* MgHgPb2As3P [P1]: HSE06 formation energy from the elements -0.06 eV per atom
* stannite BeCu2SnSe4: r²SCAN lowest Γ-point phonon frequency excluding acoustic modes (imaginary reported as negative) 66.68 1/cm
* VNb2W3 [P4/mmm]: rev-vdW-DF2 DOS within ~0.2 eV of EF 0.719 states/eV per atom
* barium cadmium tantalate [P-3m1]: HSE06 calculated energy gap 5.16 eV
* intermetallic HfIrCu [Cmcm], +1.6% biaxial (010) strain at constant perpendicular cell length: HSE06 DOS within ~0.2 eV of EF 0.466 states/eV per atom, energy difference ΔE with respect to the unstrained lattice 10.62 meV per atom, mean in-plane stress (negative in compression) 6.279 GPa
* Ge2Sb2Se5 [R3m]: r2SCAN+rVV10 formation energy from the elements -0.21 eV per atom
* ZrSSe [P21/m], +1.5% biaxial (100) strain at constant perpendicular cell length: HSE06+D3 calculated energy gap 1.49 eV [experiment: ZrSSe (P-3m1): band gap = 1.46 eV (single crystal, n-type, approximate)]
* intermetallic ScPt2Cd [I-4m2]: HISS DOS within ~0.2 eV of EF 0.257 states/eV per atom, ⟨vF⟩ 7.320 10⁵ m/s